| Compound | Symmetry | Case | Functional | Remark | Result |
|---|---|---|---|---|---|
| CuCNSe | P63mc, #186 | - | r²SCAN-L | - | hole effective mass (harmonic mean over directions) 0.614 mₑ |
| SrAgBiSe3 | P21/m, #11 | - | PBEsol | - | hole effective mass (harmonic mean over directions) 1.186 mₑ |
| α-cristobalite GeO2 | P41212 | - | r²SCAN | - | hole effective mass (harmonic mean over directions) 2.639 mₑ |
| CuAgP2N4 | I-4, #82 | superlattice period 1 + 1 | HSE06 | doubtful | hole effective mass (harmonic mean over directions) 1.826 mₑ |
| Be8CoIrAl2 | P-4m2, #115 | superlattice period 1 + 1 | r²SCAN | - | hole effective mass (harmonic mean over directions) 0.299 mₑ; median energy of optical excitations 2.975 eV |
| Cs2AuCuSe2 | C2/m | - | r²SCAN+D4 | doubtful | hole effective mass (harmonic mean over directions) 0.452 mₑ |
| CsTbS2 | R-3m | - | HLE17 | - | hole effective mass (harmonic mean over directions) 0.738 mₑ; largest atomic spin magnetic moment 5.503 μ_B |
| Zn2SeS | P-4m2, #115 | superlattice period 2 + 2 | r²SCAN | - | hole effective mass (harmonic mean over directions) 0.363 mₑ |
| Ba3SrCa4Si4 | Pm, #6 | - | r²SCAN | doubtful | hole effective mass (harmonic mean over directions) 0.562 mₑ |
| Mg4SSe3 | I-42m, #121 | - | PBEsol | doubtful | hole effective mass (harmonic mean over directions) 0.541 mₑ |
| SiGeO4 | I-4, #82 | superlattice period 3 + 3 | PBEsol | doubtful | hole effective mass (harmonic mean over directions) 5.402 mₑ |
| GdAsO4 | I41/amd | - | PBEsol | doubtful | hole effective mass (harmonic mean over directions) 2.504 mₑ |
| Li2MnBr2Cl2 | Pmm2, #25 | superlattice period 2 + 2 | r²SCAN | doubtful | hole effective mass (harmonic mean over directions) 2.118 mₑ |
| SrMg2AsP | Cmme, #67 | superlattice period 2 + 2 | PBEsol | doubtful: the gap is so narrow that the bands may be inverted | hole effective mass (harmonic mean over directions) 0.441 mₑ |
| Cd2SiGeN4 | I-4 | 3 + 3 superlattice | r²SCAN | - | hole effective mass (harmonic mean over directions) 1.048 mₑ |
| Zn2Cd2SeTe3 | R3m, #160 | superlattice period 2 + 2 | PBEsol | - | hole effective mass (harmonic mean over directions) 0.175 mₑ; G_Hill 18.02 GPa; Hill-averaged Young's modulus 48.06 GPa; elastic constant C11 76.10 GPa; elastic constant C12 34.69 GPa; elastic constant C13 31.34 GPa |
| chalcopyrite copper aluminium diselenide | - | - | PBEsol | - | hole effective mass (harmonic mean over directions) 0.320 mₑ |
| TiGeO4 | I41/amd, #141 | - | PBEsol | doubtful | hole effective mass (harmonic mean over directions) 1.406 mₑ |
| K6OS2 | P-3m1 | - | r²SCAN | doubtful | hole effective mass (harmonic mean over directions) 2.065 mₑ |
| BaSr2TeSe2 | Cc, #9 | - | vdW-DF-cx | - | hole effective mass (harmonic mean over directions) 0.410 mₑ |
| Na4SiGeO6 | Cm, #8 | superlattice period 2 + 2 | SOGGA | doubtful | hole effective mass (harmonic mean over directions) 4.543 mₑ |
| Mg2Cd2Hg2S4TeSe | Cm | 1 + 1 superlattice | r²SCAN | - | hole effective mass (harmonic mean over directions) 0.327 mₑ |
| MgZnS2 | P3m1, #156 | superlattice period 3 + 3 | BLYP+U | - | hole effective mass (harmonic mean over directions) 0.605 mₑ; G_Hill 25.84 GPa; Hill-averaged Young's modulus 67.08 GPa; ν_VRH 0.298; longitudinal wave speed cL in a polycrystal 5.637 km s⁻¹; shear sound speed (polycrystalline) 3.025 km s⁻¹ |
| BaCaO4 | Cmme, #67 | superlattice period 2 + 2 | HSE06 | doubtful: two programs disagree under PBEsol | hole effective mass (harmonic mean over directions) 2.757 mₑ |
| Si4N4SO | Cm, #8 | - | HSE06 | doubtful | hole effective mass (harmonic mean over directions) 2.511 mₑ |
| Rb2CuAuC4 | P4/mmm, #123 | superlattice period 1 + 1 | r²SCAN+D3(BJ) | - | hole effective mass (harmonic mean over directions) 0.863 mₑ |
| Ag4Si2TeSSe4 | Pmc21, #26 | superlattice period 2 + 2 | PBEsol | doubtful: the gap is so narrow that the bands may be inverted | hole effective mass (harmonic mean over directions) 0.533 mₑ |
| wurtzite-derived Mg2PN3 | - | - | PBEsol | - | hole effective mass (harmonic mean over directions) 1.155 mₑ |
| MgPb2SnSe4 | C2/m | - | PBEsol | doubtful: the gap is so narrow that the bands may be inverted | hole effective mass (harmonic mean over directions) 0.144 mₑ |
| Mg3ZnSeSTe2 | Pmm2, #25 | superlattice period 1 + 1 | r²SCAN+D4 | - | hole effective mass (harmonic mean over directions) 0.594 mₑ |
| In2SeSH2 | Pm, #6 | superlattice period 2 + 2 | rev-vdW-DF2 | - | hole effective mass (harmonic mean over directions) 2.344 mₑ |
| ZnHfO3 | R3c | - | mBJ | doubtful | hole effective mass (harmonic mean over directions) 4.059 mₑ |